When random vacancies on the Al sublattice of platinum dialuminide (space group Fm-3m) (concentration 9% on the aluminum sublattice, 5.8 per 100 sites overall) is calculated with r2SCAN on PBEsol geometries (remark: the lattice partly rebuilt itself on relaxing; a cell changed shape, which a film might not allow), the approx. Al share of PDOS(E_F) is 27 % and the approx. Pt share of PDOS(E_F) is 73 %. When La solute in tungsten mononitride (space group Pm-3m) (rich limits from the elemental reference phases or the onset of spontaneous vacancy formation, neglecting secondary compound phases) is calculated with PBEsol on r2SCAN geometries (remark: not checked against measurements; a lower resting form isn't counted; this route is in doubt), the activation energy for interstitial diffusion at equilibrium under W-rich conditions, referenced to the most stable site is 5.69 eV and the activation energy for interstitial diffusion at equilibrium under N-rich conditions, referenced to the most stable site is 5.89 eV. When Te on O's site in bixbyite In2O3 (space group Ia-3) (net spin 0 μB at charge +4 and 1 μB at charge +3) is calculated with HISS (remark: it has rearranged away from the named sites; one charge is never the lowest (negative U); such values missed their lab check), the vertical absorption energy for exciting an electron from the defect at charge +3 to the conduction band is 2.36 eV. When gaseous ZnMe(OPh) (name: methyl(phenoxo)zinc) is calculated with binary-encounter-Bethe (BEB) theory on G0W0 levels//ωB97X-D3(BJ) (remark: not checked against measurements), the peak position of the electron-impact ionization cross section is 78 eV. We ran DD-PBE0 on HSE06 geometries on a complex of Mg at the Al position and Zr at the Al position in w-aluminium nitride (charge +1, spin 1/2, about Cs symmetry, nucleus: Zr with 5 N at 2.03 to 2.91 Å, part of the defect, 5.03 Å from the atom with the most spin) and found that its ⁹¹Zr quadrupole coupling constant C_Q is -15.3 MHz and its N↑ − N↓ in the atom's Voronoi cell is 0.002 electrons. When an O vacancy near the interface of amorphous HfO₂ on one-layer WSe₂ (interface 1, 2.5 Å into a-HfO₂, site CN = 3 (Hf), ε_F at VBM of ML-WSe₂, μ set by the O₂ molecule) is calculated with r2SCAN+rVV10 (remark: one site in one model; the defect moves or rebonds away from this site; a lower structure may be missing; not checked against measurements), the formation energy of the defect with charge q = +2 is 3.42 eV. When the gas-phase oxidative addition TaHCp2 + CH3OH → TaH2(CH3O)Cp2 is calculated with ωB97X-D3(BJ), the Hirshfeld charge q_Ta in reactant 1 is 0.24 e, the length of the reacting O–H bond in the second reactant is 0.96 Å, the Mayer's bond order for the reacting oxygen-hydrogen bond in the second-listed reactant is 0.98 and the O Hirshfeld charge (reactant 2) is -0.26 e. When the band of the bend of SiH bonded to two Si and Sn (the lower in wavenumber of 2 such; one mode per cell) at the reacting site before the step H* + H* → H2(g) (at the two atoms of one dimer (Si-H and Sn-H)) on otherwise unpassivated Si(001)-2×1 surface (2.4 nm² per periodic cell) is calculated with r2SCAN+rVV10 (remark: not checked against measurements), the surface-normal component of the infrared intensity per cell is 0.1 km/mol. We ran r²SCAN on a Ga atom (bonded to 5 O; 2.54 Å from the defect) at interstitial H (charge -1; as a hydroxyl; nearest metals Ga at 2.5 Å, In at 2.6 Å, In at 2.7 Å, Ga at 2.8 Å and In at 3.5 Å) in non-crystalline In-Ga oxide of metal composition In:Ga = 2:1 (remark: not checked against measurements; a learned potential made the glass; it may ionize in a larger cell; metals trap two of the electrons, and in HSE06 such forms are almost never as stable as charge +1; without the cell's charged background, about 0.2 eV higher per unit of positive charge; with the core hole its sign may differ) and found that its Ga 1s binding energy shift without final-state effects, relative to the Ga average in the defect-free film is -0.41 eV and its Ga 1s binding energy shift in the initial-state approximation, relative to the same atom without the defect is -0.21 eV. When MoOCl₃ on the (110) surface of molybdenum precovered with 14.3 aluminum atoms per nm² (slab cell with a surface area of 1.12 nm²) is calculated with rev-vdW-DF2 (remark: this method missed its lab check on clean surfaces; it may split as it lands; an adsorbed state may be short-lived), the weakening of adsorption relative to the clean surface (positive if weaker) is 1.88 eV. We ran r²SCAN on an In atom (bonded to 6 O; 3.54 Å from the defect) at interstitial H (charge -1; as H on metal; nearest metals Ga at 1.6 Å, In at 2.0 Å, In at 3.1 Å, In at 3.3 Å and In at 3.4 Å) in In-Ga-Zn oxide (amorphous, 4:1:1 metal atomic ratio) (remark: such values missed their lab check, which had only other elements; a learned potential made the glass; usually not the lowest form at this charge; includes a lasting rearrangement of the glass) and found that its nuclear quadrupole interaction constant C_Q(¹¹⁵In) is 107 MHz and its asymmetry parameter η of the electric field gradient tensor is 0.56. We ran r²SCAN on Fᵢ diffusion in divanadium nitride (space group P-31m) (highest saddle point for diffusion in the (001) plane, F coordinated by 6 V and 2 N) and found that its QTAIM atomic charge q(F) is -0.86 e and its V_Bader(F) is 8.0 Å^3. We ran harmonic transition-state theory on r2SCAN+rVV10//rev-vdW-DF2 on Al(CH₂CHCH₂)I₂(ads) → Al(CH₂CHCH₂)I(ads) + I(ads) on Al-terminated NiAl(100) (remark: the same calculation in rev-vdW-DF2 missed its lab check on barriers) and found that its log10(k_f/s⁻¹) at 200 °C is 11.6, its log10(k_f/s⁻¹) at 300 °C is 11.8, its log10(k_f/s⁻¹) at 400 °C is 11.9, its log10 of the reverse rate constant in s⁻¹ at 300 °C, per site at unit coverages is 10.6 and its log10 of the probability of reaction per surface impingement from the gas at 300 °C is 0.0. When solid Os(C9H5F3N3)2(CO)2 (C9H5F3N3 has SMILES FC(F)(F)c1cc(-c2ccccn2)[n-]n1) (crystalline molecular solid, P2/c, 4 formula units per primitive unit cell, crystallographic disorder removed in the model) is calculated with rev-vdW-DF2 (remark: this method missed its lab check on differences between like compounds; probably too high, as the crystal has no thermal expansion or disorder; a very soft mode may overstate the entropy and pressure), the entropy change from crystal to vapour at 298 K and a pressure of 1 bar is 252 J/(mol K). When a Zn atom (bonded to 4 O; 3.38 Å from the defect) at an O vacancy holding two H (charge +2; as one H on metal and a hydroxyl; the missing O was bonded to 4 Zn; nearest metals Zn at 1.9 Å, Zn at 1.9 Å, Zn at 2.1 Å, Zn at 3.2 Å and Zn at 3.4 Å) in non-crystalline In-Zn oxide of metal composition In:Zn = 1:3 is calculated with r²SCAN (remark: not checked against measurements; a learned potential made the glass; without the cell's charged background, about 0.2 eV higher per unit of positive charge; with the core hole its sign may differ), the Zn 1s binding energy shift without final-state effects, relative to the Zn average in the defect-free film is -0.12 eV and the Zn 1s binding energy shift in the initial-state approximation, relative to the same atom without the defect is -0.18 eV. We ran r2SCAN ΔSCF on r2SCAN+rVV10 geometries on a surface Zn atom (bonded to 3 O, and to N of the adsorbate; 1.1 Å below the adsorbate-free surface's top heavy atom; one of 2 alike) beside the adsorbed product of the step O-H* + ZrCp(NMe2)3 → O-Zr(C5H5)(NMe2)2* + HNMe2 on hydroxylated wurtzite ZnO(0001) surface with 5.6 OH per nm² in bridge sites (θ = 0.92 nm⁻²) (remark: its lab check passed, but had no case like this; the slab has an unscreened polarization field; the slab's own field lowers the top's lines by roughly 0.2 eV against the substrate's; the product may have lower forms) and found that its Zn 2p3/2 core-level shift with respect to the substrate line is 0.04 eV and its Zn 2p3/2 BE shift from the substrate line (initial-state part only) is 0.10 eV.